Simulation summary

YAuInAl4 [P4/mmm] / SevenNet-l3i5 (machine-learned potential) / elastic stiffness constant C44 17.62 GPa / Poisson's ratio (Hill) 0.373 / v_L (polycrystal) 4.237 km/s / v_t (polycrystal) 1.904 km/s / θ_D from elastic constants 234.9 K
tetragonal LaIrSiO [P4/nmm] / MACE-MPA-0 (machine-learned potential) / elastic stiffness constant C44 30.26 GPa / Poisson's ratio (Hill) 0.363 / v_L (polycrystal) 4.765 km/s / v_t (polycrystal) 2.208 km/s / θ_D from elastic constants 288.6 K
V2Ru3 [I4/mmm] / PET-OMat-S (machine-learned potential) / elastic stiffness constant C44 78.86 GPa / Poisson's ratio (Hill) 0.327 / v_L (polycrystal) 6.011 km/s / v_t (polycrystal) 3.046 km/s / θ_D from elastic constants 423.3 K
tetragonal Co8Sn [I4/mmm] / PET-OMat-S (machine-learned potential) / elastic stiffness constant C44 104.0 GPa / Poisson's ratio (Hill) 0.294 / v_L (polycrystal) 5.367 km/s / v_t (polycrystal) 2.897 km/s / θ_D from elastic constants 422.4 K
rhombohedral InGa2Zn [R-3m] / PET-MAD-S 1.6 (machine-learned potential) / elastic stiffness constant C44 14.35 GPa / Poisson's ratio (Hill) 0.424 / v_L (polycrystal) 3.060 km/s / v_t (polycrystal) 1.114 km/s / θ_D from elastic constants 139.8 K
tetragonal Ag2CuAsTe4 [I-4] / MACE-MPA-0 (machine-learned potential) / elastic stiffness constant C44 10.69 GPa / Poisson's ratio (Hill) 0.387 / v_L (polycrystal) 2.896 km/s / v_t (polycrystal) 1.243 km/s / θ_D from elastic constants 133.6 K
ZrRhNiIn [F-43m] / DFT-HSE06 / elastic stiffness constant C44 70.46 GPa / Poisson's ratio (Hill) 0.404 / v_L (polycrystal) 4.737 km/s / v_t (polycrystal) 1.900 km/s / θ_D from elastic constants 253.0 K
Ti2YS [R3m] / SevenNet-l3i5 (machine-learned potential) / elastic stiffness constant C44 17.42 GPa / Poisson's ratio (Hill) 0.361 / v_L (polycrystal) 4.654 km/s / v_t (polycrystal) 2.169 km/s / θ_D from elastic constants 264.0 K
tetragonal HfZrCu [I4mm] / PET-MAD-S 1.6 (machine-learned potential) / elastic stiffness constant C44 68.74 GPa / Poisson's ratio (Hill) 0.304 / v_L (polycrystal) 4.135 km/s / v_t (polycrystal) 2.195 km/s / θ_D from elastic constants 274.2 K
rhombohedral Cd5S2Se2Te [R3m] / Stillinger-Weber (force field) / elastic stiffness constant C44 28.88 GPa / Poisson's ratio (Hill) 0.259 / v_L (polycrystal) 4.138 km/s / v_t (polycrystal) 2.361 km/s / θ_D from elastic constants 258.3 K
cubic K2NaP [F-43m] / DFT-PBEsol / elastic stiffness constant C44 7.71 GPa / Poisson's ratio (Hill) 0.341 / v_L (polycrystal) 3.838 km/s / v_t (polycrystal) 1.887 km/s / θ_D from elastic constants 211.6 K
trigonal NaLiBe2Sb2 [P-3m1] / MACE-MPA-0 (machine-learned potential) / elastic stiffness constant C44 16.85 GPa / Poisson's ratio (Hill) 0.296 / v_L (polycrystal) 4.248 km/s / v_t (polycrystal) 2.288 km/s / θ_D from elastic constants 282.1 K
tetragonal Y6Cu2AlIn3 [I4mm] / PET-MAD-S 1.6 (machine-learned potential) / elastic stiffness constant C44 39.43 GPa / Poisson's ratio (Hill) 0.285 / v_L (polycrystal) 4.146 km/s / v_t (polycrystal) 2.275 km/s / θ_D from elastic constants 261.2 K
Ba2PdAuP2 [P-6m2] / DFT-HSE06 / elastic stiffness constant C44 30.39 GPa / Poisson's ratio (Hill) 0.294 / v_L (polycrystal) 3.945 km/s / v_t (polycrystal) 2.132 km/s / θ_D from elastic constants 242.3 K
tetragonal Li2TlBiO4 [I-42m] / DFT-HSE06 / elastic stiffness constant C44 21.50 GPa
CdSiP2 [I-42d] / DFT-PBEsol / elastic stiffness constant C44 54.43 GPa / highest phonon frequency at q = 0 for the cell used in the calculation 476.3 cm-1 / Poisson's ratio (Hill) 0.290 / v_L (polycrystal) 5.840 km/s / v_t (polycrystal) 3.174 km/s / θ_D from elastic constants 382.4 K [measured: Debye temperature 282 K (chalcopyrite)]
tetragonal ordered Cs0.5Rb1.5Te [P-4m2] / SevenNet-l3i5+D3(BJ) (machine-learned potential) / elastic stiffness constant C44 4.28 GPa / Poisson's ratio (Hill) 0.331 / v_L (polycrystal) 2.329 km/s / v_t (polycrystal) 1.171 km/s / θ_D from elastic constants 104.5 K
rhombohedral Sr2CuGe [R3m] / SevenNet-0 (machine-learned potential) / elastic stiffness constant C44 1.87 GPa / Poisson's ratio (Hill) 0.306
tetragonal TiTa2Ru5Al2 [P4/mmm] / MACE-MPA-0 (machine-learned potential) / elastic stiffness constant C44 93.94 GPa / Poisson's ratio (Hill) 0.304 / v_L (polycrystal) 5.726 km/s / v_t (polycrystal) 3.040 km/s / θ_D from elastic constants 412.4 K
Sn2GeSi [P3m1] / GFN1-xTB (tight binding) / elastic stiffness constant C44 17.80 GPa / Poisson's ratio (Hill) 0.348 / Vickers hardness (empirical model) 2.868 GPa / v_L (polycrystal) 4.026 km/s / v_t (polycrystal) 1.946 km/s / θ_D from elastic constants 214.5 K
tetragonal Al2LaInSi [I4mm] / PET-OMat-S (machine-learned potential) (remark: doubtful: it relaxed to a cell whose proportions differ from the given one's by over 8%) / elastic stiffness constant C44 13.79 GPa / Poisson's ratio (Hill) 0.385
tetragonal ordered Al0.5In0.5O [I4mm] / MACE-MPA-0 (machine-learned potential) / elastic stiffness constant C44 36.82 GPa / Poisson's ratio (Hill) 0.315
tetragonal Sn3Ge2Si [I-4m2] / SevenNet-0 (machine-learned potential) / elastic stiffness constant C44 16.01 GPa / Poisson's ratio (Hill) 0.358 / Vickers hardness (empirical model) 2.370 GPa / v_L (polycrystal) 3.755 km/s / v_t (polycrystal) 1.766 km/s / θ_D from elastic constants 192.4 K
trigonal Ir3P3I5Cl [P31m] / rVV10 / elastic stiffness constant C44 8.14 GPa / highest phonon frequency at q = 0 for the cell used in the calculation 432.3 cm-1 / Poisson's ratio (Hill) 0.314